Calculated properties

Crystal  Case  Theory  Remark  Result
amorphous Al2O3  reaction Al-O + H2S → Al-SH + H-O of one molecule with one Al-O bond, at one 1.82 Å bond picked as typical, with the attacked Al bonded to 5 O, and the leaving O to 3 Al at angles of 118° and 132° to the bond  PBE0-D3(BJ) on r2SCAN+rVV10 geometries  a learned potential made the glass  computed electronic gap of the cell at k = 0 before the gas molecule enters 6.23 eV; computed E$_g$(Γ) of the cell in the reactant complex 6.24 eV
hydrogenated amorphous silicon carbide (SiC:H) with 42% H (modelled as Si40C44H60)  reaction Si-C + HF → Si-F + H-C of one molecule with one Si-C bond, at one 1.92 Å bond picked as typical, with the attacked Si bonded to 4 C, and the leaving C to 2 H and 2 Si at angles of 103°, 109° and 120° to the bond  r2SCAN+rVV10  the glass is a bond-switching model; the highest of 2 saddles  computed Γ-point band gap of the cell at the transition state 2.16 eV